Simulation summary

| formula | space group | system | method | remark | result |
|---|---|---|---|---|---|
| rutile stannic oxide | - | iron substitutional on tin, most favourable atomic arrangement for each defect charge | HSE | not checked against measurements | relaxation volume in charge state 0 -5.1 Å³ |
| zinc-blende ZnS | F4̄3m | interstitial chlorine, in the lowest-energy configuration along its migration path | GGA-PBEsol | a rival form or path lies close; not checked against measurements | trace of the relaxation volume tensor for q = +1, EF at the VBM 28.6 Å³; charge-state +1 relaxation volume, Fermi level pinned to the conduction band edge 37.3 Å³ |
| 4H-SiC | P63mc | C on Si's site next to interstitial C, in its lowest form at each charge | HSE | the spin is unsure; not checked against measurements | relaxation volume in charge state 0 1.1 Å³; biaxial strain coefficient of the formation energy, (001) plane, tensile strain positive, charge state q = 0 -5 meV/%; minimum ∂E_form/∂ε over orientations, uniaxial tension along [100] with lateral relaxation, charge state 0 -75 meV/%; highest slope of formation energy vs. tensile strain among defect orientations, uniaxial stress along [100], charge 0 144 meV/% |
| diamond cubic silicon | - | pair made of a substitutional indium dopant and interstitial nickel, most favourable atomic arrangement for each defect charge | r²SCAN | - | trace of the relaxation volume tensor for q = +1, EF at the VBM 17.2 Å³; charge-state +1 relaxation volume, Fermi level pinned to the conduction band edge 14.4 Å³; min. slope of formation energy vs. (001) biaxial tensile strain across orientational variants of the defect, q = +1, EF = VBM -172 meV/%; max. slope of formation energy vs. (001) biaxial tensile strain across orientational variants of the defect, q = +1, EF = VBM -50 meV/%; dE_f/dε for uniaxial stress ∥ [110] (ε > 0 in tension, q = +1, EF = E_VBM, min. over orientations) -112 meV/%; maximum strain derivative of the defect formation energy over orientations, uniaxial tension along [110], charge state +1, Fermi level at the VBM 65 meV/% |
| HfZrO4 | Pc | F on O's site next to Sc on Hf's site, an ordered alloy, in its lowest form at each charge | HSE | not checked against measurements | trace of the relaxation volume tensor for q = -1, EF at the VBM 3.0 Å³; charge-state -1 relaxation volume, Fermi level pinned to the conduction band edge 1.2 Å³ |
| diamond (carbon) | - | pair made of a substitutional aluminum dopant and a substitutional magnesium dopant, most favourable atomic arrangement for each defect charge | DD-r2SCAN | - | trace of the relaxation volume tensor for q = +1, EF at the VBM 16.7 Å³; charge-state +1 relaxation volume, Fermi level pinned to the conduction band edge 17.6 Å³; gradient of formation energy against tensile biaxial strain, (001) plane, charge +1, p-type limit (EF at VBM) -873 meV/%; dE_f/dε for uniaxial stress ∥ [110] (ε > 0 in tension, q = +1, EF = E_VBM, min. over orientations) -506 meV/%; maximum strain derivative of the defect formation energy over orientations, uniaxial tension along [110], charge state +1, Fermi level at the VBM -358 meV/% |
| alpha-quartz silicon dioxide | - | pair made of a magnesium substitutional on silicon and a nitrogen substitutional on oxygen, most favourable atomic arrangement for each defect charge | r²SCAN | not checked against measurements | relaxation volume in charge state 0 -8.0 Å³ |
| monoclinic zirconium dioxide | - | pair made of a carbon substitutional on oxygen and a titanium substitutional on zirconium, most favourable atomic arrangement for each defect charge | r²SCAN | not checked against measurements | trace of the relaxation volume tensor for q = +2, EF at the VBM -3.6 Å³; charge-state +2 relaxation volume, Fermi level pinned to the conduction band edge -3.4 Å³; gradient of formation energy against tensile biaxial strain, (001) plane, charge +2, p-type limit (EF at VBM) 72 meV/%; dE^f/dε under [100] uniaxial tension, charge state +2, EF = EV 12 meV/% |
| zinc-blende gallium(III) phosphide | F4̄3m | pair made of a zinc substitutional on gallium and a phosphorus vacancy, most favourable atomic arrangement for each defect charge | r²SCAN | not checked against measurements | relaxation volume in charge state 0 -8.8 Å³; minimum dE_f/dε over defect orientations for biaxial tensile strain in the (001) plane, charge state 0 35 meV/%; maximum dE_f/dε over defect orientations for biaxial tensile strain in the (001) plane, charge state 0 96 meV/%; minimum ∂E_form/∂ε over orientations, uniaxial tension along [110] with lateral relaxation, charge state 0 6 meV/%; highest slope of formation energy vs. tensile strain among defect orientations, uniaxial stress along [110], charge 0 88 meV/% |
| β-silicon nitride | - | pair made of a silicon-on-nitrogen antisite and a titanium substitutional on silicon, most favourable atomic arrangement for each defect charge | HSE | not checked against measurements | trace of the relaxation volume tensor for q = +1, EF at the VBM 17.9 Å³; charge-state +1 relaxation volume, Fermi level pinned to the conduction band edge 20.1 Å³; gradient of formation energy against tensile biaxial strain, (001) plane, charge +1, p-type limit (EF at VBM) -612 meV/%; dE_f/dε for uniaxial stress ∥ [100] (ε > 0 in tension, q = +1, EF = E_VBM, min. over orientations) -309 meV/%; maximum strain derivative of the defect formation energy over orientations, uniaxial tension along [100], charge state +1, Fermi level at the VBM -81 meV/% |
| alpha-Al2O3 | R-3c | La on Al's site next to Y on Al's site, in its lowest form at each charge | r²SCAN | not checked against measurements | trace of the relaxation volume tensor for q = +2, EF at the VBM 30.5 Å³; charge-state +2 relaxation volume, Fermi level pinned to the conduction band edge 46.4 Å³ |
| zinc-blende GaAs | F-43m | Ag on Ga's site, in its lowest form at each charge | HSE | - | trace of the relaxation volume tensor for q = -1, EF at the VBM 5.9 Å³; charge-state -1 relaxation volume, Fermi level pinned to the conduction band edge -12.9 Å³; gradient of formation energy against tensile biaxial strain, (001) plane, charge -1, p-type limit (EF at VBM) -30 meV/%; dE_f/dε for uniaxial stress ∥ [110] (ε > 0 in tension, q = -1, EF = E_VBM, min. over orientations) -39 meV/%; maximum strain derivative of the defect formation energy over orientations, uniaxial tension along [110], charge state -1, Fermi level at the VBM 9 meV/% |
| monoclinic gallium(III) oxide | - | pair made of a beryllium substitutional on gallium and a calcium substitutional on gallium, most favourable atomic arrangement for each defect charge | r²SCAN | the pair may not be bound; not checked against measurements | trace of the relaxation volume tensor for q = -2, EF at the VBM 6.1 Å³; charge-state -2 relaxation volume, Fermi level pinned to the conduction band edge -8.3 Å³; gradient of formation energy against tensile biaxial strain, (001) plane, charge -2, p-type limit (EF at VBM) -130 meV/%; dE^f/dε under [100] uniaxial tension, charge state -2, EF = EV -43 meV/% |
| Ta2C | P-3m1 | interstitial Cl, most stable site, Cl takes a site of C and pushes that atom out, Cl next to 6 Ta, host C displaced off the lattice sites | r²SCAN | rough, from a coarse k-mesh | defect relaxation volume 12.4 Å³ |
| Si₂N₂O (disilicon dinitride oxide) | Cmc2₁ | interstitial phosphorus, in the lowest-energy configuration along its migration path | HSE | not checked against measurements | trace of the relaxation volume tensor for q = +1, EF at the VBM 4.9 Å³; charge-state +1 relaxation volume, Fermi level pinned to the conduction band edge 14.2 Å³ |
| monoclinic hafnia | P2₁/c | pair made of a sulfur substitutional on oxygen and a hafnium vacancy, most favourable atomic arrangement for each defect charge | r²SCAN | not checked against measurements | trace of the relaxation volume tensor for q = -4, EF at the VBM 10.5 Å³; charge-state -4 relaxation volume, Fermi level pinned to the conduction band edge 7.0 Å³; gradient of formation energy against tensile biaxial strain, (001) plane, charge -4, p-type limit (EF at VBM) -308 meV/%; dE^f/dε under [100] uniaxial tension, charge state -4, EF = EV -178 meV/% |